Computed values

1. cleavage of the HfH–Cl bond in gas-phase HfHCl: ωB97M-V//ωB97X-D3(BJ) (remark: not checked against measurements; spin-contaminated) BDE(0 K) 5.19 eV
2. O vacancy with added N near the interface of orthorhombic Hf0.5Zr0.5O2(100) on amorphous SiO2, at a depth of 0.7 Å in orthorhombic Hf0.5Zr0.5O2, measured from interface 1: r²SCAN (remark: one site in one model; includes a wider rearrangement of the stack; its depth differs with its charge; not checked against measurements) binding energy (positive if bound) relative to a free N atom (Fermi level at the VBM of orthorhombic Hf0.5Zr0.5O2) 4.89 eV
3. free-standing (001) slab of monoclinic (P21/c) Hf0.5Zr0.5O2 with 2 cation layers, hafnium and zirconium occupying alternate planes, 2 H2O added to each face of the 27 Å² cell: r2SCAN+rVV10 (remark: not checked against measurements; sensitive to the arrangement of H) mean cation–anion bond length in cation layer 1 (numbered from the higher-vacuum-level side) 2.139 Å, mean cation–anion bond length in cation layer 2 (numbered from the higher-vacuum-level side) 2.135 Å
4. interstitial hydrogen in amorphous gallium zinc oxide (Ga:Zn = 2:1), sample #8, 168 atoms: DD-PBE0 (remark: a learned potential made the glass; the activation energy is too high, to judge by measurements) Em (long-range, from the deepest site), q = +1 1.45 eV
5. wurtzite AlN with La on 16.7% of the cation sites, (0001) film at -1% biaxial strain, one quasi-random Al40La8N48 cell: r2SCAN+rVV10 mean atomic charge of Al from Bader analysis 2.48 e, mean atomic charge of La from Bader analysis 1.80 e, mean atomic charge of N from Bader analysis -2.37 e
6. gaseous IrMeCl, name: chloro(methyl)iridium: ωB97M-V//ωB97X-D3(BJ) (remark: a ground state's spin is unsure) Eel(quartet) − Eel(doublet) 0.10 eV
7. monoclinic hafnium dioxide (space group P2_1/c, no. 14), pair made of interstitial H and interstitial H, charge -1, spin 1/2, about Ci symmetry, nucleus: Hf with 7 O at 2.05 to 2.25 Å, 4.62 Å from the atom with the most spin, mean of 2 alike: HSE06 (remark: hardly checked against measurements for such a metal; this charge is never the stable one; the orbital term is left out, and may be large; the isotropic part lacks core polarization) Hf-177 isotropic HFCC 9.47 MHz, dipolar ¹⁷⁷Hf hyperfine coupling constant T (A∥ = a_iso + 2T) -0.28 MHz
8. F-substituted O site in an a-SiO2 stack with TiN(001) electrodes on both sides and 1.7 more O per square nanometre, site in the amorphous SiO2 film with 2 Si bonds, 9.0 Å from the electrode's outermost plane at interface 1, 8.6×10¹³ cm⁻²: r²SCAN (remark: one site in one model; the defect moves or rebonds away from this site) charge state q(EF = EF,electrode) 0.00 e, Bader electrons gained by the electrode from the defect 0.00, Bader charge of the F atom -0.88 e, F–Si bond length, the shortest bond of the F atom 1.57 Å
9. organosilicate glass (SiCOH) with CH3/Si = 1/3 (Si30C10O55H30 model), reaction Si-CH3 + H2O → Si-OH + CH4 of one molecule with one Si-CH3 bond, at one 1.83 Å bond picked as typical, with the attacked Si bonded to O at 1.61, O at 1.62, O at 1.64 and C at 1.83 Å, and the leaving C to 3 H and 1 Si at angles of 110°, 111° and 112° to the bond: r2SCAN on r2SCAN+rVV10 geometries (remark: the same calculation in r2SCAN+rVV10 missed its lab check on reaction energies; the glass is a bond-switching model) reaction energy E_rxn (w.r.t. the isolated molecule and bare glass, by-product outgassed, negative if downhill) -1.21 eV
10. CH2CHC(ads) → CHCHC(ads) + H(ads) on Al-terminated Al3Ti(110): RPBE//rev-vdW-DF2 forward activation barrier from the adsorbed reactant 1.42 eV
11. the gas-phase dissociation SnMe3(OMe) → SnMe2(OMe) + CH3: ωB97M-V//ωB97X-D3(BJ) (remark: not checked against measurements) BDE(0 K) 2.94 eV
12. a 5-layer stack of MoS2 in AbA BcB CbC BcB CaC stacking, sites lettered from the bottom, anions in capitals: LDA (remark: not checked against measurements) valence band maximum with respect to the top-surface vacuum level -5.521 eV, conduction band minimum relative to the top vacuum level -4.713 eV
13. the reaction MoOCl4* → MoOCl3* + Cl* on Mo(110) precovered with 5.3 Cl per nm², 1.12 nm² cell: optB88-vdW//rev-vdW-DF2 (remark: this method puts whole depositions too far uphill; the layer rearranges into a higher form than its reference, and a lower one may exist; it may split as it lands) ΔE of reaction with adsorbates at infinite separation -0.54 eV
14. short-circuited metal-insulator-metal stack (metal: Ag(110), insulator: wurtzite AlN(0001)), 8 cation layers thick, fcc Ag strained to match the film, abrupt interfaces, single domain: LDA on r2SCAN+rVV10 geometries (remark: the same calculation in HSE06 missed its lab check; the electrode is strained by up to 7.0%; an electrode reconstructed) n-type Schottky barrier with polarisation pointing away from the interface 3.49 eV, electron barrier Φe at the interface with positive bound polarization charge 2.20 eV, hole barrier height for polarization directed away from the interface 0.79 eV, hole injection barrier at the electrode to which the polarization points 2.08 eV
15. second intermediate in the aqueous oxidation of the Ge-Si bond of Ge(SiH3)3-SiH3 (a cluster model of SiGe) by HO2⁻, 3 further explicit waters, etchant at 1 mol/L, multistep oxidation; at this point: with the bond broken and nothing in its place: B3LYP-D4/C-PCM Ge–Si_LG distance (LG: leaving group) 4.185 Å
16. reaction AlOCl⁺(g) → AlO(g) + Cl⁺(g): ωB97M-V//ωB97X-D3(BJ) (remark: not checked against measurements) dissociation energy at 0 K 7.51 eV
17. separation of the isolated, weakly bound cluster anion BrNO⁻ into NO and Br⁻: ωB97M-V//ωB97X-D3(BJ) (remark: not checked against measurements) dissociation energy at 0 K 0.15 eV
18. TiN(111), with a full layer of NH in the places of the next N, reaction N-H* + TiCl4 → N-TiCl3* + HCl (first ligand exchange), 0.93 nm² cell: transition-state theory on rev-vdW-DF2//r2SCAN+rVV10 (remark: r2SCAN+rVV10 missed its lab check on barriers; a higher saddle may lie on the way; a lower path may exist) log₁₀ of the first-order rate constant for reaction from the adsorbed state, in s⁻¹, at 400 °C 6.5
19. amorphous In-Ga-Zn-O (In:Ga:Zn = 5:1:6), O atom (of a hydroxyl; neighbours Zn at 1.99 Å (which has 4 O), Zn at 2.08 Å (4 O), In at 2.35 Å (6 O); H at 0.971 Å; 0.97 Å from the defect) at interstitial H (charge -1; as a hydroxyl; nearest metals Zn at 2.4 Å, Zn at 2.5 Å, In at 2.7 Å, Zn at 2.9 Å and Zn at 3.3 Å): LAK on r2SCAN geometries (remark: such values missed their lab check; a learned potential made the glass; it may ionize in a larger cell; metals trap two of the electrons, and in HSE06 such forms are almost never as stable as charge +1) oxygen-17 quadrupolar coupling C_Q -6.54 MHz, EFG asymmetry parameter η 0.09
20. reaction SiH4* + Br* → SiH3* + HBr* on Si-terminated ZrSi2(021) (axes c < a < b): rev-vdW-DF2 (remark: this method missed its lab check; a lower path, on which other bonds change too, may exist) ΔE‡ from the separately adsorbed reactants 1.82 eV
21. a 3-atom Fe cluster on Si(111), with one H on each top Si atom, lowest form found, including any reaction with the surface: rev-vdW-DF2 (remark: the same calculation in r2SCAN+rVV10 missed its lab check; it reacts with the surface, and a lower structure may well be missing) Eb/n relative to isolated adatoms (positive = attractive) 0.35 eV, energy per atom above the bulk-metal reference 1.89 eV, E_bind per atom, free-atom reference (positive = stable) 3.14 eV
22. clean InAs(110) surface, reaction Al(CH3)3(g) → Al(CH3)2* + CH3* (dissociative adsorption; Al(CH3)2 goes to the As atom and CH3 to the In atom) at two bonded surface atoms (bare In and bare As), 1.57 nm² surface cell: r2SCAN+rVV10 transition-state interatomic distance of the Al–As bond made in the reaction 2.42 Å, transition-state interatomic distance of the C–In bond made in the reaction 2.22 Å, R(Al-C) in the transition-state geometry, bond broken 2.83 Å, lower bound on the imaginary frequency of the transition state 61 cm^-1
23. reaction Cu(hfac)* + O* → Cu(CF3C(O)CC(CF3)O)* + OH* on Cu(111), hfac: hexafluoroacetylacetonate: rev-vdW-DF2 d(C–H) at the transition state for the bond being cleaved 1.61 Å, length of the forming H-O bond in the transition state 1.11 Å, absolute value of the transition-state imaginary frequency, frozen slab 437 cm^-1, total net Bader charge of the adsorbed species in the TS geometry -1.28 e, zero-point energy correction to the forward activation energy -0.18 eV
24. amorphous In-Ga-Zn-O (In:Ga:Zn = 1:1:4), Zn atom (bonded to 5 O; to 4 O without the defect; 2.30 Å from the defect) at interstitial H (charge +1; as a hydroxyl; nearest metals Zn at 2.3 Å, Zn at 2.5 Å, Zn at 2.5 Å, In at 2.6 Å and Ga at 2.7 Å): r²SCAN (remark: such values missed their lab check; a learned potential made the glass) nuclear quadrupole coupling constant C_Q of ⁶⁷Zn 14.0 MHz, EFG asymmetry parameter η 0.21